Simulation summary

transition-state theory on rev-vdW-DF2//r²SCAN+rVV10 run on a-Al₂O₃ with a surface OH coverage of 7.2 per nm², MoO2Cl2 adsorbed on a full inhibitor layer of butylamine (bound by BuNH2 + OH* → C4H10N* + H2O; 3.6 per nm²), 1.11 nm² cell, gas at 10 Pa (remark: not checked against measurements; one patch of a glass that a learned potential made; the slab has a lower form; with estimated vibrations) finished: log10 θ_mol,eq (fractional, non-reactive) at 400 °C = -7.9
DFT (r2SCAN) run on amorphous InGaZnO₄ with a low mass density of 5.24 g cm⁻³, O atom (bonded to 1 In, 1 Ga and 1 Zn; 3.24 Å from the defect) at interstitial H (charge -1; as a hydroxyl; nearest metals Ga at 2.5 Å, In at 2.8 Å, Zn at 3.1 Å, Ga at 3.2 Å and Zn at 5.4 Å) (remark: not checked against measurements; a learned potential made the glass; it may ionize in a larger cell; metals trap two of the electrons, and in HSE06 such forms are almost never as stable as charge +1; includes a lasting rearrangement of the glass; without the cell's charged background, about 0.2 eV higher per unit of positive charge; with the core hole its sign may differ) finished: initial-state ΔBE(O 1s) vs. the O mean in the defect-free film = 0.09 eV, initial-state chemical shift of the O 1s XPS binding energy from the same atom's defect-free value = -0.57 eV
a collision-limit estimate on ωB97M-V//PBE0-D3(BJ) run on gas-phase reaction [GaMe2(OMe)]2 → 2 GaMe2(OMe) (remark: not checked against measurements) finished: upper-bound log10 k(p→∞) at 200 °C, with k in s⁻¹ = -0.5, upper-bound log10 k(p→∞) at 300 °C, with k in s⁻¹ = 3.0, upper-bound log10 k(p→∞) at 400 °C, with k in s⁻¹ = 5.4
B2GP-PLYP-D3(BJ)//ωB97X-D3(BJ) run on fragmentation of an isolated GeCl(OH)₃ molecule into GeCl(OH)₂⁻ and OH upon electron attachment (remark: not checked against measurements) finished: thermochemical threshold at 0 K = 1.31 eV
RPBE ΔSCF on r²SCAN+rVV10 geometries run on clean Rh(111) surface, O atom (bonded to C, and to Rh of the surface) of intact adsorbed CF3COOH, coverage 1.01 per nm² (remark: its lab check passed, but had no case like this) finished: O 1s core-level binding energy relative to EF (calibrated against one experimental peak) = 530.26 eV
rev-vdW-DF2 run on reaction Al(CH3CH(CH2)CH3)2* + Ti(N(CH3)2)2Cl2* → Al(CH3CH(CH2)CH3)2Cl* + Ti(N(CH3)2)2Cl* on Al-terminated γ-TiAl(110) finished: transition-state Ti–Cl bond length for the bond being broken = 3.55 Å, transition-state Al–Cl distance for the bond being formed = 3.59 Å, magnitude of the imaginary frequency at the transition state in the rigid-slab approximation = 63 cm-1, net charge on the adsorbate at the saddle point (Bader partitioning) = -2.27 e, ZPE difference between transition state and initial state = -0.02 eV
TASK on r²SCAN+rVV10 geometries run on short-circuited SrMoO₃/PbZr₀.₅Ti₀.₅O₃/SrMoO₃ (001) capacitor with a tetragonal P4mm film and SrO-terminated electrodes, 17 cation planes thick, ending in (Zr,Ti)O2, ordered alloy, cubic perovskite SrMoO3 strained to fit the film, abrupt single-domain model (remark: not checked against measurements; carriers spilled into the film in r2SCAN+rVV10, so barriers and fields reflect a pinned band edge, not the interface) finished: out-of-plane E-field in the film (negative if depolarizing) = -6.5 MV/cm
harmonic transition-state theory on optB88-vdW//rev-vdW-DF2 run on O atom transfer from adsorbed CO₂ to the Si-terminated NiSi₂(111) surface, leaving CO* (remark: the same calculation in rev-vdW-DF2 missed its lab check on barriers) finished: log10 of the forward rate constant in s⁻¹ at 200 °C = 8.4, log10 of the forward rate constant in s⁻¹ at 300 °C = 9.5, log10 of the forward rate constant in s⁻¹ at 400 °C = 10.2, log10(k_rev/s⁻¹) at 300 °C, per site at unit coverages = 11.7, base-10 logarithm of the reactive sticking coefficient at 300 °C = -4.9
hybrid DFT (HSE06) run on sphalerite ZnSe, Mg(Zn), neutral finished: onsite force constant Φii of the magnesium atom along any direction = 6.7 eV/Å²
DFT (r2SCAN) run on amorphous mixed oxide of indium, gallium and zinc in the atomic proportions 4:1:1, In atom (bonded to 5 O; 2.45 Å from the defect) at interstitial H (charge -1; as a hydroxyl; nearest metals In at 2.4 Å, In at 2.4 Å, In at 2.5 Å, In at 2.9 Å and Ga at 3.0 Å) (remark: such values missed their lab check, which had only other elements; a learned potential made the glass; metals trap two of the electrons, and in HSE06 such forms are almost never as stable as charge +1; includes a lasting rearrangement of the glass) finished: ¹¹⁵In quadrupole coupling C_Q (eQV_zz/h) = 264 MHz, η (EFG) = 0.34
HISS run on F occupying the oxygen site in amorphous 3:1:1 In-Ga-Zn oxide, at an O site originally bonded to Zn at 1.91 Å, In at 2.02 Å, In at 2.03 Å, Fermi level at the conduction band minimum, against ½F2 and ½O2 (remark: a learned potential made the glass; not checked against measurements; one site in one model) finished: formation energy of the defect in the +1 charge state = -0.78 eV
r²SCAN on HSE06 geometries run on HfSiO₄ in I4₁/amd, Si(Hf), charge +1, spin 1/2, about C1 symmetry, nucleus: O with 1 Si at 1.57 Å and 1 Hf at 2.05 Å, 2.57 Å from the atom with the most spin (remark: a lower, rearranged state exists) finished: ¹⁷O quadrupole coupling constant = -2.61 MHz, site spin magnetisation (Voronoi-cell integration) = 0.131 electrons
ωB97M-V/C-PCM//B3LYP-D4 run on aqueous cleavage of the Si-C bond of Si(CH2SiH3)(OH)2-CH2SiH3 (a cluster model of SiC or SiCO) by water (helped by H2PO4⁻), 3 further explicit waters, etchant at 1 mol/L, dissociative path (remark: this method missed its lab check; no saddle was found, so a constrained structure stands in for it) finished: Gibbs energy at 25 °C of the 2nd TS (Si–O bond formation, 3 hydrogen transfers) minus that of the separated reactants = 114.0 kJ/mol
r²SCAN+rVV10 + spin-orbit coupling run on carbon atom replacing chlorine in a free-standing BiOCl monolayer (remark: the same atoms are lower as another defect; one charge is never the lowest in HSE06 (negative U); such values missed their lab check) finished: (-1/0) CTL above the VBM = 1.63 eV, (-1/0) CTL below the CBM = 1.21 eV, ε(0/-1) − E_vac = -6.10 eV
DFT (r2SCAN) run on amorphous mixed oxide of indium, gallium and zinc in the atomic proportions 2:1:2, In atom (neighbours O at 2.04, 2.08, 2.13, 2.16 and 2.18 Å; nearest metal Zn at 3.01 Å; 4.5 Å from the defect) at interstitial H (charge 0; as H on metal; nearest metals Zn at 1.7 Å, Ga at 3.0 Å, Zn at 3.4 Å, In at 3.4 Å and In at 3.5 Å) (remark: a learned potential made the glass; the structure isn't a minimum in HSE06; this form is never the stable one in HSE06) finished: s contribution to the local spin moment in the PAW sphere = -0.001 electrons, on-site p spin magnetisation within the PAW radius = 0.000 electrons, d component of the site-projected spin magnetisation (PAW sphere) = 0.001 electrons
scalar-relativistic r²SCAN run on pair of neutral Tc and Ag atoms in vacuum, lowest electronic state found finished: energy of the next electron configuration found above the lowest at 0.35 Å separation = 0.07 eV, energy of the next electron configuration found above the lowest at 0.4 Å separation = 0.30 eV, energy of the next electron configuration found above the lowest at 0.5 Å separation = 0.22 eV, energy of the next electron configuration found above the lowest at 0.6 Å separation = 0.59 eV, energy of the next electron configuration found above the lowest at 0.7 Å separation = 0.61 eV, energy of the next electron configuration found above the lowest at 0.8 Å separation = 0.56 eV